Computed values

rMS-RPBEl predicts that Fe8Al2Si [C2/m] (in the ferromagnetic phase) has a N(E) within ~0.4 eV of EF of 0.793 states/eV per atom, a degree of spin polarisation around EF of -17.97 % and a largest local spin magnetic moment μ_spin of 2.199 Bohr magnetons.
r2SCAN predicts that Ga2AlTe4 [C2] (remark: doubtful: the cells may differ in a second way, such as a distortion that only some of them made, so their differences needn't come from the stated change) has a N(E) within ~0.4 eV of EF of 0.451 states/eV per atom.
PBEsol predicts that TaWAl10 [P312] has a N(E) within ~0.4 eV of EF of 0.380 states/eV per atom, a shear modulus (VRH average) of 93.22 GPa, an aggregate Young's modulus Y (VRH) of 223.8 GPa, an elastic stiffness coefficient c11 of 237.3 GPa, an elastic stiffness coefficient c12 of 63.50 GPa and an elastic stiffness coefficient c13 of 63.41 GPa.
r²SCAN+SOC gives La4BiS7 [P-4m2] a N(E) within ~0.4 eV of EF of 0.227 states/eV per atom.